{"compound": "NaN3", "space_group": "I4/mcm", "method": "r2SCAN meta-GGA", "remark": "without LO-TO splitting", "highest Γ-point phonon frequency [1/cm]": 2128}
{"compound": "Mg5ZnO6", "space_group": "R32", "system": "-0.5% biaxial strain in the (0001) plane", "method": "DFT (PBEsol)", "remark": "without LO-TO splitting", "highest Γ-point phonon frequency [1/cm]": 552}
{"compound": "La2PtMgN", "space_group": "P4/mmm", "method": "DFT (PBEsol)", "remark": "without LO-TO splitting", "highest Γ-point phonon frequency [1/cm]": 614}
{"compound": "ordered Mg0.5Zn0.5S0.625Se0.375", "space_group": "P3m1", "method": "r2SCAN meta-GGA", "remark": "without LO-TO splitting", "highest Γ-point phonon frequency [1/cm]": 401}